{"formula": "InYN2", "sg": "#160", "xc": "PBEsol", "volume per atom [A^3/atom]": 16.7}
{"formula": "β-Bi2Pd", "case": "uniaxial [110] strain of -1.2%", "xc": "LDA", "min. optical phonon freq. at Γ (imag. as negative) [cm⁻¹]": 41.86}
{"formula": "WGeSi", "sg": "#8", "case": "uniaxial [100] strain of +2.4%", "xc": "SevenNet-l3i5 (machine-learned potential)", "E(ε) − E(0) [meV/atom]": 5.951, "uniaxial tensile stress (negative in compression) [GPa]": 5.230}
{"formula": "lead hafnate (PbHfO3)", "sg": "#99", "xc": "PBE", "formation energy [eV/atom]": -2.58}